DFT results

| Formula | Functional | Remark | Result |
|---|---|---|---|
| non-crystalline As₅₀Te₂₆Se₂₄ (at.%) | DFT (r2SCAN) | a learned potential made the glass | ε(0) 18.3 |
| non-crystalline SiO₂–B₂O₃–Al₂O₃–TiO₂ (75.7 mol% SiO₂, 14.2 mol% B₂O₃, 4.1 mol% Al₂O₃, 5.9 mol% TiO₂) | r2SCAN+rVV10 | a learned potential made the glass | ρ 2.228 g/cm³; Young's modulus (Y) 56.8 GPa; average cation coordination 3.78; average bond length 1.589 Å; formation energy relative to the pure elements -2.90 eV/atom |
| non-crystalline Sr₀.₅₁Si₀.₄₉O₀.₇₄N₀.₅ | DFT (r2SCAN) | a learned potential made the glass | energy of formation (E_form) -2.337 eV/atom |
| non-crystalline La₂O₃–Al₂O₃ (61 mol% La₂O₃, 39 mol% Al₂O₃) | DFT (r2SCAN) | a learned potential made the glass | ε(0) 20.2 |
| non-crystalline SiO₂–MgO–P₂O₅ (86.6 mol% SiO₂, 10.3 mol% MgO, 3.1 mol% P₂O₅) | r2SCAN+rVV10 | a learned potential made the glass | ρ 2.316 g/cm³; Young's modulus (Y) 63.9 GPa; average cation coordination 4.05; average bond length 1.662 Å; formation energy relative to the pure elements -2.91 eV/atom |
| non-crystalline ZrO₂-doped HfO₂ (12 mol% ZrO₂) | r2SCAN with HSE06's shift | a learned potential made the glass | calculated optical band gap E_g from the Tauc plot 5.31 eV; refractive index at 633 nm 2.121 |
| non-crystalline Si₀.₆₃Sr₀.₂₁Y₀.₀₉Al₀.₀₇O₁.₃₁N₀.₂₇ | r2SCAN with HSE06's shift | a learned potential made the glass | calculated optical band gap E_g from the Tauc plot 5.64 eV; refractive index at 633 nm 1.694 |
| non-crystalline GeO₂–Ta₂O₅ (87.6 mol% GeO₂, 12.4 mol% Ta₂O₅) | r2SCAN+rVV10 | a learned potential made the glass | ρ 4.304 g/cm³; Young's modulus (Y) 53.0 GPa; average cation coordination 4.34; average bond length 1.801 Å; formation energy relative to the pure elements -2.02 eV/atom |
| non-crystalline In₂₀Si₁₆Se₆₄ (at.%) | r2SCAN+rVV10 | a learned potential made the glass | ρ 4.391 g/cm³; Young's modulus (Y) 21.7 GPa; mean coordination number (MCN) 3.12; average bond length 2.513 Å; formation energy relative to the pure elements -0.478 eV/atom |
| non-crystalline Ge₂₄Sb₃₅Se₄₁ (at.%) | r2SCAN+rVV10 | a learned potential made the glass | ρ 5.241 g/cm³; Young's modulus (Y) 28.1 GPa; mean coordination number (MCN) 2.90; average bond length 2.611 Å; formation energy relative to the pure elements -0.0743 eV/atom |
| non-crystalline SiO₂–ZrO₂–TeO₂ (35 mol% SiO₂, 15 mol% ZrO₂, 50 mol% TeO₂) | r2SCAN with HSE06's shift | a learned potential made the glass | calculated optical band gap E_g from the Tauc plot 3.97 eV; refractive index at 633 nm 1.915 |
| non-crystalline SnO₂–ZnO–ZrO₂–Ga₂O₃ (35.5 mol% SnO₂, 32.3 mol% ZnO, 24.7 mol% ZrO₂, 7.5 mol% Ga₂O₃) | r2SCAN+rVV10 | a learned potential made the glass | ρ 5.898 g/cm³; Young's modulus (Y) 119 GPa; average cation coordination 5.35; average bond length 2.044 Å; formation energy relative to the pure elements -2.23 eV/atom |